Computed values

Q: What does transition-state theory on rev-vdW-DF2//r²SCAN+rVV10 give for the reaction [C4H9S]* + ZnEt2 → Et* + [C4H9S]ZnEt (ZnEt2 = diethylzinc) at a full inhibitor layer of butanethiol (bound by BuSH + OH* → C4H9S* + H2O; 3.3 per nm²), less one molecule per cell, on amorphous HfO2 film surface with an areal OH density of 6.7/nm² (1.19 nm² surface unit cell, gas-phase pressure of 10 Pa) (remark: not checked against measurements; one patch of a glass that a learned potential made; with estimated vibrations)?
A: The log10 of the rate constant of the reaction from the adsorbed state in s⁻¹ (250 °C) is 3.5.

Q: What does transition-state theory on r²SCAN+rVV10 give for dicarbonyl(cyclopentadienyl)cobalt adsorbed on O-terminated TiN(111) with 1 ML O on the sites of the next N layer and H on 1/3 of the O atoms (0.93 nm² surface unit cell, gas-phase pressure of 10 Pa) (remark: not checked against measurements)?
A: The log10 of the equilibrium fractional coverage by the intact molecule, ignoring reactions (250 °C) is -5.2.

Task: estimate the r²SCAN+rVV10 result for the reaction O-H* + MoCl5 → O-MoCl4* + HCl at a full inhibitor layer of octylphosphonic acid (bound by OctPO3H2 + OH* → PC8H18O3* + H2O; 4.1 per nm²), less one molecule per cell, on amorphous SiO2 film surface with an areal OH density of 4.1/nm² (lateral cell area: 1.45 nm²) (remark: not checked against measurements; an unconfirmed saddle; one patch of a glass that a learned potential made; the reference layer relaxed to a lower form; the slab has a lower form).
Answer: transition-state energy (relative to the separated reactants) 0.35 eV, activation barrier (from the adsorbed state) 1.12 eV and shift of the transition-state energy by the inhibitor (inhibited less uninhibited surface, each at its best site) 0.76 eV

Q: What does transition-state theory on r²SCAN+rVV10 give for the reaction WF6 → WF5* + F* at a full inhibitor layer of acetylacetone (enol) (bound by Hacac → C5H7O2* + ½ H2; 2.7 per nm²) on clean W(110) (1.48 nm² surface unit cell, gas-phase pressure of 10 Pa) (remark: not checked against measurements; the adsorbed precursor is ionized, so this holds only at about one per cell; the inhibitors move aside, over an unknown barrier; the top may be a constrained point on the way into the layer; with estimated vibrations)?
A: The log10 of the prefactor of the reaction from the adsorbed state in s⁻¹ (400 °C) is 11.0 and the log10 of the rate constant of the reaction from the adsorbed state in s⁻¹ (400 °C) is 2.6.

Q: What does transition-state theory on optB88-vdW//r²SCAN+rVV10 give for the reaction Hf(NMe2)4 → C8H23HfN4* + H* (by C-H scission; Hf(NMe2)4 = tetrakis(dimethylamido)hafnium) at a full inhibitor layer of phenol (bound by phenol → C6H5O* + ½ H2; 2.5 per nm²) on clean Ru(0001) (1.57 nm² surface unit cell, gas-phase pressure of 10 Pa) (remark: not checked against measurements; assumes that the H is carried off; with estimated vibrations)?
A: The log10 of the net rate per site in s⁻¹, ignoring competing reactions (150 °C) is -4.3, the log10 of the net rate per site in s⁻¹, ignoring competing reactions (250 °C) is -4.7 and the log10 of the net rate per site in s⁻¹, ignoring competing reactions (350 °C) is -5.0.

Q: What does transition-state theory on r²SCAN+rVV10 give for the reaction [C8H18O3P]* + Ru(tmm)(CO)3 → [C8H18O3P]Ru(tmm)(CO)2* + CO (Ru(tmm)(CO)3 = tricarbonyl(trimethylenemethane)ruthenium) at a full inhibitor layer of octylphosphonic acid (bound by OctPO3H2 → PC8H18O3* + ½ H2; 5.4 per nm²) on clean Cu(111) (1.48 nm² surface unit cell, gas-phase pressure of 10 Pa) (remark: not checked against measurements; an inhibitor lifts off the surface, over an unknown barrier; from a constrained structure, not a true saddle; with estimated vibrations)?
A: The log10 of the prefactor of the reaction from the adsorbed state in s⁻¹ (250 °C) is 12.6 and the log10 of the rate constant of the reaction from the adsorbed state in s⁻¹ (250 °C) is -49.1.

Task: estimate the transition-state theory on r²SCAN+rVV10 result for the reaction MoCl5 → MoCl4* + Cl* at a full inhibitor layer of benzoic acid (bound by PhCOOH + OH* → C7H5O2* + H2O; 4.5 per nm²) on amorphous Al2O3 with 7.2 OH per nm² (1.11 nm² cell, gas at 10 Pa) (remark: not checked against measurements; from a constrained structure, not a true saddle; one patch of a glass that a learned potential made; the slab has a lower form; with estimated vibrations).
Answer: log10 of the prefactor of the reaction from the adsorbed state in s⁻¹ (400 °C) 10.3 and log10 of the rate constant of the reaction from the adsorbed state in s⁻¹ (400 °C) -24.0

Task: estimate the r²SCAN+rVV10 result for the reaction MoO2Br* + H2 → (MoO2Br·H2)* (with its H-H bond parted) on O-MoO2Br*-bearing hydroxylated monoclinic ZrO2(-111) (4.5 bridging OH per nm²), from O-H* + MoO2Br2 → O-MoO2Br* + HBr (lateral cell area: 1.33 nm²) (remark: a structure isn't fully relaxed).
Answer: length of the new H-O bond in the product (shorter of two) 0.96 Å and length of the new H-O bond in the product (longer of two) 0.97 Å

Q: What does r²SCAN+rVV10 give for the reaction MoO2Cl2 → MoO2Cl2* (between the inhibitors) at a full inhibitor layer of hexanethiol (bound by HexSH → C6H13S* + ½ H2; 5.9 per nm²), less one molecule per cell, on clean Mo(110) (lateral cell area: 1.54 nm²) (remark: not checked against measurements; the inhibitors move aside, over an unknown barrier; the reference layer relaxed to a lower form; the top may be a constrained point on the way into the layer)?
A: The transition-state energy (relative to the separated reactants) is -0.20 eV.